First-principles data

rhombohedral ordered Ge1.5Si1.5N4 (#166), Si-site Al (Al_Si) (6-fold site), sublattice concentration 1/6; DFT-PBEsol; substitution energy E_sub: 1.1 eV
MoReS2Te2 (Imm2), As substituting for S (next to 2 Mo and 1 Re), 1 in 8; DFT-r2SCAN; substitution energy E_sub: 1.5 eV